DFT results

With r2SCAN+rVV10, we obtain for amorphous Sn53In47 oxide (remark: a learned potential made the glass) a harmonic heat capacity (100 K) of 0.158 J/(g K), a harmonic heat capacity (150 K) of 0.233 J/(g K), a harmonic heat capacity (200 K) of 0.291 J/(g K), a harmonic heat capacity (250 K) of 0.335 J/(g K), a harmonic heat capacity (300 K) of 0.366 J/(g K) and a harmonic heat capacity (400 K) of 0.405 J/(g K).
With r2SCAN+rVV10, we obtain for amorphous 81.7TiO2·11.2Nb2O5·7.1Bi2O3 (remark: a learned potential made the glass) a harmonic heat capacity (100 K) of 0.201 J/(g K), a harmonic heat capacity (150 K) of 0.314 J/(g K), a harmonic heat capacity (200 K) of 0.403 J/(g K), a harmonic heat capacity (250 K) of 0.470 J/(g K), a harmonic heat capacity (300 K) of 0.519 J/(g K) and a harmonic heat capacity (400 K) of 0.583 J/(g K).
Calculations on amorphous Al58Mg21Ti21 oxide with r2SCAN+rVV10 (remark: a learned potential made the glass) yield a harmonic heat capacity (500 K) of 0.967 J/(g K) and a harmonic heat capacity (600 K) of 1.01 J/(g K).
With r2SCAN+rVV10, we obtain for amorphous C (ρ = 2.8 g/cm³) (remark: a learned potential made the glass) a harmonic heat capacity (100 K) of 0.0766 J/(g K), a harmonic heat capacity (150 K) of 0.201 J/(g K), a harmonic heat capacity (200 K) of 0.359 J/(g K), a harmonic heat capacity (250 K) of 0.531 J/(g K), a harmonic heat capacity (300 K) of 0.701 J/(g K) and a harmonic heat capacity (400 K) of 1.00 J/(g K).
Calculations on amorphous Si64C10N18H8 (ρ = 2.535 g/cm³) with r2SCAN+rVV10 (remark: a learned potential made the glass) yield a harmonic heat capacity (100 K) of 0.233 J/(g K), a harmonic heat capacity (150 K) of 0.402 J/(g K), a harmonic heat capacity (200 K) of 0.543 J/(g K), a harmonic heat capacity (250 K) of 0.656 J/(g K), a harmonic heat capacity (300 K) of 0.744 J/(g K) and a harmonic heat capacity (400 K) of 0.865 J/(g K).
With r2SCAN+rVV10, we obtain for amorphous Si76Al24 oxynitride with 57% N (remark: a learned potential made the glass) a harmonic heat capacity (500 K) of 0.971 J/(g K) and a harmonic heat capacity (600 K) of 1.04 J/(g K).
Calculations on amorphous 44.9In2O3·36.2ZnO·18.8SiO2 with r2SCAN+rVV10 (remark: a learned potential made the glass) yield a harmonic heat capacity (100 K) of 0.187 J/(g K), a harmonic heat capacity (150 K) of 0.268 J/(g K), a harmonic heat capacity (200 K) of 0.329 J/(g K), a harmonic heat capacity (250 K) of 0.375 J/(g K), a harmonic heat capacity (300 K) of 0.408 J/(g K) and a harmonic heat capacity (400 K) of 0.451 J/(g K).
With r2SCAN+rVV10, we obtain for amorphous B42Si30C21H7 at 2.500 g/cm³ (remark: a learned potential made the glass) a harmonic heat capacity (100 K) of 0.211 J/(g K), a harmonic heat capacity (150 K) of 0.410 J/(g K), a harmonic heat capacity (200 K) of 0.600 J/(g K), a harmonic heat capacity (250 K) of 0.766 J/(g K), a harmonic heat capacity (300 K) of 0.904 J/(g K) and a harmonic heat capacity (400 K) of 1.11 J/(g K).